monoclinic SnGeSiN4 (space group P21/m), -2% isotropic strain within the (001) plane / DFT (LDA) / E_strain: 9.820 meV atom⁻¹ / average in-plane normal stress (+ tensile, − compressive): -6.092 GPa